Relaxed structures from a DFT study of the reaction C2H5* → H* + C2H4(g) (β-hydride elimination; the group's β H atom goes to the As atom that bore the alkyl) at the two atoms of one dimer (As-C2H5 and bare As) on otherwise clean AlAs(001)-c(4×4)β

They can include metastable forms and reference structures, such as a clean host or a free molecule. Learned potentials proposed many of the starting structures, and made any amorphous part.

A slab (Al24As38C2H17), relaxed in r2SCAN+rVV10 with the first 28 atoms held:
81
Lattice="11.331 0 0 0 11.331 0 0 0 27.5" pbc="T T F"
H 0.594 0.594 6
H 6.259 0.594 6
H 2.239 2.239 6
H 7.904 2.239 6
H 5.072 5.072 6
H 10.737 5.072 6
H 0.594 6.259 6
H 6.259 6.259 6
H 2.239 7.904 6
H 7.904 7.904 6
H 5.072 10.737 6
H 10.737 10.737 6
As 1.416 1.416 6.994
As 7.082 1.416 6.994
As 4.249 4.249 6.994
As 9.915 4.249 6.994
As 1.416 7.082 6.994
As 7.082 7.082 6.994
As 4.249 9.915 6.994
As 9.915 9.915 6.994
Al 2.833 0 8.41
Al 8.498 0 8.41
Al 0 2.833 8.41
Al 5.665 2.833 8.41
Al 2.833 5.665 8.41
Al 8.498 5.665 8.41
Al 0 8.498 8.41
Al 5.665 8.498 8.41
As 9.905 1.429 9.823
As 4.237 1.479 9.826
As 1.479 4.237 9.827
As 7.109 4.219 9.83
As 4.219 7.108 9.83
As 9.909 7.126 9.828
As 1.429 9.905 9.823
As 7.126 9.909 9.828
Al 0.026 0.026 11.248
Al 5.703 0.055 11.193
Al 5.628 5.628 11.209
Al 0.055 5.703 11.193
Al 2.918 2.918 11.316
Al 8.56 2.865 11.262
Al 2.865 8.56 11.262
Al 8.597 8.597 11.278
As 7.093 7.092 12.501
As 1.464 1.464 12.607
As 10.056 4.229 12.595
As 4.229 10.056 12.595
As 7.129 1.437 12.678
As 1.436 7.129 12.678
As 4.298 4.298 12.846
As 9.98 9.98 12.789
Al 8.545 5.643 13.803
Al 5.644 8.545 13.801
Al 2.84 0.098 14.108
Al 0.098 2.84 14.107
Al 8.636 0.194 14.188
Al 5.663 2.695 14.196
Al 2.695 5.663 14.195
Al 0.194 8.636 14.188
As 9.86 7.031 15.315
As 7.03 9.861 15.314
As 7.356 4.215 15.391
As 4.215 7.356 15.389
As 4.17 1.437 15.68
As 10.201 1.393 15.657
As 1.438 4.17 15.679
As 1.393 10.201 15.657
As 6.328 6.329 16.334
As 9.138 3.299 16.821
As 10.855 5.236 16.791
As 8.109 8.11 16.753
As 3.3 9.136 16.82
As 5.237 10.854 16.79
H 3.877 5.083 17.719
H 5.139 3.853 17.757
C 4.792 4.774 18.229
C 5.852 5.859 18.192
H 6.783 5.552 18.672
H 5.516 6.789 18.656
H 4.532 4.541 19.264

A slab (Al24As38H13, net moment 1 μB), relaxed in r2SCAN+rVV10 with the first 28 atoms held:
75
Lattice="11.331 0 0 0 11.331 0 0 0 27.5" pbc="T T F"
H 0.594 0.594 6
H 6.259 0.594 6
H 2.239 2.239 6
H 7.904 2.239 6
H 5.072 5.072 6
H 10.737 5.072 6
H 0.594 6.259 6
H 6.259 6.259 6
H 2.239 7.904 6
H 7.904 7.904 6
H 5.072 10.737 6
H 10.737 10.737 6
As 1.416 1.416 6.994
As 7.082 1.416 6.994
As 4.249 4.249 6.994
As 9.915 4.249 6.994
As 1.416 7.082 6.994
As 7.082 7.082 6.994
As 4.249 9.915 6.994
As 9.915 9.915 6.994
Al 2.833 0 8.41
Al 8.498 0 8.41
Al 0 2.833 8.41
Al 5.665 2.833 8.41
Al 2.833 5.665 8.41
Al 8.498 5.665 8.41
Al 0 8.498 8.41
Al 5.665 8.498 8.41
As 9.911 1.437 9.833
As 4.227 1.467 9.833
As 1.467 4.227 9.833
As 7.105 4.223 9.821
As 4.222 7.106 9.821
As 9.912 7.13 9.819
As 1.436 9.911 9.834
As 7.13 9.911 9.819
Al 5.691 0.026 11.192
Al 5.614 5.614 11.203
Al 0.026 5.691 11.192
Al 0.044 0.044 11.268
Al 2.882 2.883 11.327
Al 8.559 2.889 11.26
Al 2.889 8.559 11.26
Al 8.638 8.639 11.262
As 7.117 7.117 12.412
As 7.115 1.44 12.623
As 10.002 4.273 12.646
As 1.44 7.115 12.623
As 4.273 10.001 12.645
As 1.452 1.452 12.7
As 4.267 4.267 12.822
As 10.01 10.01 12.815
Al 8.494 5.752 13.828
Al 5.752 8.494 13.827
Al 5.631 2.645 14.149
Al 2.645 5.631 14.149
Al 2.879 0.045 14.157
Al 8.625 0.266 14.151
Al 0.045 2.879 14.157
Al 0.265 8.625 14.151
As 7.129 4.339 15.275
As 4.339 7.129 15.274
As 9.873 7.145 15.295
As 7.144 9.873 15.295
As 4.234 1.373 15.715
As 10.015 1.555 15.71
As 1.373 4.235 15.714
As 1.554 10.015 15.71
As 8.93 3.49 16.778
As 10.771 5.336 16.774
As 5.764 5.765 16.788
As 8.404 8.404 16.801
As 3.49 8.93 16.776
As 5.336 10.771 16.775
H 4.686 4.686 16.902
